| Formula | Symmetry | System | Functional | Remark | Result |
|---|---|---|---|---|---|
| 1.0×10²¹ cm⁻³ Bi-doped SiC (polytype 4H, P63mc, C-site dopant fraction 2.08%) | - | neutral dopant in a periodic supercell, hexagonal site with 4 Si neighbors, undoped r2SCAN lattice parameters, 3m site symmetry, without SOC | r2SCAN meta-GGA | not checked against measurements | computed host Eg without dopants 2.605 eV |
| ordered Ga0.125Al0.875N | Cm, monoclinic | gallium-site carbon, ordered alloy, chemical potentials referenced to the elemental phases | rev-vdW-DF2 with HSE06 band edges | not checked against measurements | ΔHf (EF = E_VBM + Eg/2) 4.29 eV; thermodynamically stable charge state at EF = E_VBM + Eg/2 1 e |
| a-In-Ga-Zn-O (In:Ga:Zn = 1:4:1) containing an O_i defect | - | peroxide configuration when the defect charge is 0, one O coordinated by two Ga (1.92, 1.95 Å), the other by Ga (2.03 Å) and Zn (2.06 Å) | HSE06 (relaxed in HSE06) | a learned potential made the glass; not checked against measurements, and a related check on crystals missed; the RPA puts such levels lower in energy; one site in one model | (-2/0) charge transition level below the CBM 1.01 eV |
| bond-breaking step HCOOH* → COOH* + hydrogen adatom on molybdenum (110) with a preadsorbed CH2CHCH2 density of 2.7 nm⁻² | - | periodic surface cell of 1.12 square nanometres | optB88-vdW//rev-vdW-DF2 | the same calculation in rev-vdW-DF2 missed its lab check on clean surfaces' barriers | intrinsic activation energy of the surface step, from the adsorbed reactant 0.29 eV; ETS − E(separately adsorbed products) 0.95 eV; ETS(covered) − ETS(clean), both relative to the gas phase 0.10 eV |
| N-terminated (10-11) surface of ε-phase TaN with a layer of adsorbed F atoms | - | periodic surface cell of 1.12 square nanometres | r²SCAN+rVV10//rev-vdW-DF2 | not checked against measurements | average formation energy per adsorbed species at 0.9 per square nanometre, relative to F2 in the gas phase -5.37 eV; average formation energy per adsorbed species at 3.6 per square nanometre, relative to F2 in the gas phase -5.36 eV; average formation energy per adsorbed species at 7.1 per square nanometre, relative to F2 in the gas phase -5.05 eV; average formation energy per adsorbed species at 10.7 per square nanometre, relative to F2 in the gas phase -4.79 eV; average formation energy per adsorbed species at 12.5 per square nanometre, relative to F2 in the gas phase -4.55 eV |
| SrCa2In2Ge | Cmcm | r2SCAN structure, axes a < b < c | GGA-PBEsol | - | ballistic conductance per unit area across the (001) plane 0.121 ×10¹⁵ S/m²; ballistic conductance per unit area across the (100) plane 0.377 ×10¹⁵ S/m²; ballistic conductance per unit area across the (010) plane 0.114 ×10¹⁵ S/m²; ballistic conductance per unit area across the (110) plane 0.355 ×10¹⁵ S/m²; ballistic conductance per unit area across the (101) plane 0.359 ×10¹⁵ S/m²; ballistic conductance per unit area across the (011) plane 0.131 ×10¹⁵ S/m² |
| Si | - | substitutional indium atom, q = -1, without phonon-carrier scattering | HSE06 (partly with r²SCAN force constants) + T-matrix and Boltzmann transport | the same calculation in r2SCAN missed its lab check on dopants that give free carriers | defect density threshold for 10% suppression of κph at room temperature 2.8e+18 cm⁻³; defect density threshold for 50% suppression of κph at room temperature 6.9e+19 cm⁻³ |
| a free-standing (101) film of 12 cation layers cut from non-polar orthorhombic (Pbcn) HfO2 | - | indexed on a 4.9 × 5.7 × 5.2 Å cell, bare | r²SCAN+rVV10 | not checked against measurements; the k-mesh can miss a band edge | mean ionization potential (IP) of the top and bottom surfaces 6.76 eV; average electron affinity (EA) of the top and bottom surfaces 2.34 eV; computed VBM–CBM gap (counting any surface states) 4.42 eV |
| aqueous species SiH(GeH3)2–SiH3 | - | reactant state, dash marks the bond to be attacked | B3LYP-D4/C-PCM | - | Si–Si(leaving group) distance 2.343 Å |
| an isolated pair of neutral S and As atoms | - | lowest electronic state found, relative to the separate atoms | scalar-relativistic MP2 | not checked against measurements | interatomic potential energy U(r) at r = 1.5 Å 5.021 eV; interatomic potential energy U(r) at r = 1.6 Å 0.965 eV; interatomic potential energy U(r) at r = 1.8 Å -2.866 eV; interatomic potential energy U(r) at r = 2 Å -3.683 eV |
| gaseous Ta(iPr)Cl4 | - | name: tetrachloro(isopropyl)tantalum | binary-encounter-Bethe (BEB) theory on Hartree-Fock orbitals with an ωB97M-V threshold | not checked against measurements; Hartree-Fock's electronic state may differ from DFT's | σ_ion (total, electron impact, 70 eV) 23.3 Å²; σ_ion (total, electron impact, 100 eV) 22.7 Å²; σ_ion (total, electron impact, 200 eV) 17.8 Å²; σ_ion (total, electron impact, 500 eV) 10.4 Å²; σ_ion (total, electron impact, 1000 eV) 6.27 Å² |
| non-crystalline In–Ga–Zn oxide with [In]:[Ga]:[Zn] = 1:2:1 | - | O vacancy (charge +1; the missing O was bonded to 2 In and 1 Ga; nearest metals Ga at 1.9 Å, In at 2.2 Å, In at 2.3 Å, Zn at 2.9 Å and In at 3.7 Å) | LAK on r²SCAN geometries | not checked against measurements; a learned potential made the glass; this form is never the stable one in HSE06 | square root of the second central moment of the full EPR spectrum due to In, Ga and H hyperfine interactions 80.0 mT; standard deviation of the full EPR spectrum due to In, Ga and H hyperfine splittings excluding the largest-contributing nucleus 44.6 mT; unpaired-spin participation ratio relative to the cell size (about 170 atoms) 0.050 |